When InBPSb [P21/m] is calculated with DFT-PBEsol, the heat of formation is 0.2 eV/atom.
When ordered Cd0.625Zn0.375Se0.5Te0.5 [R3m] is calculated with DFT-PBEsol, the heat of formation is -0.5 eV/atom.
When PbSnS2 [C2/m] is calculated with SOGGA11, the heat of formation is -0.4 eV/atom.
We ran LAK on CaRu2SiGe [I4mm] and found that its heat of formation is -0.7 eV/atom.
We ran hybrid DFT (HSE06) on SnMo5 [Cmmm] (remark: doubtful: it includes the strain energy of another functional's geometry) and found that its heat of formation is 0.2 eV/atom.
When InK2TlCl4 [P2/m] is calculated with DFT (LDA), the heat of formation is -1.5 eV/atom.
We ran MS-B86bl on Ba2Sc2AsP [Imma] (remark: doubtful: it includes the strain energy of another functional's geometry) and found that its heat of formation is -1.0 eV/atom.
We ran DFT (r2SCAN) on PbSn2Au3 [R32] and found that its heat of formation is -0.1 eV/atom.
When NiRhRu2 [P2/m] is calculated with DFT (r2SCAN), the heat of formation is 0.2 eV/atom.
When Y2SeS2 [C2/m] is calculated with DFT-PBEsol, the heat of formation is -2.1 eV/atom.
We ran r²SCAN+rVV10 on ZnCd2O3 [Cmc21] and found that its heat of formation is -1.4 eV/atom.
When Al4CuPtRh2 [C222] is calculated with DFT-PBEsol, the heat of formation is -0.9 eV/atom.